r²SCAN gives ordered PbSe0.6Te0.4 (space group C2/m) (-2.4% isotropic strain within the (0001) plane) a strain energy of 8.287 meV atom⁻¹ and an average of the two in-plane principal stresses (tension taken as positive) of -1.771 GPa.

HSE06@PBE gives a free-standing 2D crystal of AsGa2SbSe3Te3 a theoretical minimum direct energy gap of 1.145 eV.

PBE predicts that C2Ge2Si3Zr (space group P3m1) has a density of states within about 0.2 eV of the Fermi energy of 0.324 states/eV per atom.

PBEsol predicts that CN2VW2 (space group Cm) (+3% isotropic strain within the (010) plane) has a cell parameter a of 7.616 Å, a cell parameter along the b axis of 2.801 Å, a unit-cell parameter c of 5.791 Å, a crystallographic density Dx of 12.62 g cm⁻³, an average distance from each atom to its closest neighbor of 2.157 Å and a shortest C–X distance (X in the first shell) of 2.177 Å.

AM05 predicts that ClMgN3Zr2 (space group P4/mmm) has an elastic modulus C44 of 24.78 GPa and a Hill-averaged Poisson ratio of 0.306.

GLLB-SC predicts that ordered BaZr0.5Ti0.5O3 (space group P4/mmm) ((110)-plane biaxial strain: +2%, cell clamped out of plane) has a theoretical minimum direct energy gap of 3.693 eV.

PBEsol predicts that a sheet of GeSnS2Se2 (-1.2% uniaxial strain along a shortest lattice vector) (remark: doubtful: the gap is so narrow that the bands may be inverted) has a hole effective mass (harmonic mean over directions) of 0.393 m0.

PBEsol gives In2Ga3Sb5 (space group R3m) a ΔEf of -0.08 eV per atom.

rVV10 gives ordered SrSn0.5Ge0.5F4 (space group P4mm) a theoretical minimum direct energy gap of 3.663 eV.

PBEsol predicts that InO3Sc (space group R-3) (-1% isotropic strain within the (0001) plane) has a lowest zone-center optical phonon frequency (negative if imaginary) of 125.4 cm⁻¹, a mean electronic dielectric constant ε∞ of 4.384, a n_avg (long-wavelength limit, mean over directions) of 2.094 and an extraordinary minus ordinary refractive index of -0.152.

PBE predicts that CSi5 (space group Amm2) has a density of states within about 0.4 eV of the Fermi energy of 0.102 states/eV per atom.

PBEsol predicts that Ir2NiSi4Ti (space group Pm) has a density of states within about 0.2 eV of the Fermi energy of 0.560 states/eV per atom.

revPBE gives IPZn2 (space group P-6m2) a D(EF) of 0.178 states/eV per atom and an average Fermi velocity of 4.274 10⁵ m/s.

PET-MAD-S 1.6 (machine-learned potential) gives AuLuOsY (space group F-43m) a lowest zone-center optical phonon frequency (negative if imaginary) of 88.36 cm⁻¹.

PBE predicts that Cr2N8Ta5W (space group C2/m) (without spin polarization) (remark: doubtful: it includes the strain energy of another functional's geometry) has an energy referenced to the state obtained from a ferromagnetic (FM) initial guess of 19.75 meV per Cr atom.

LDA gives CaCu5 (space group P6/mmm) a density of states within about 0.2 eV of the Fermi energy of 0.435 states/eV per atom.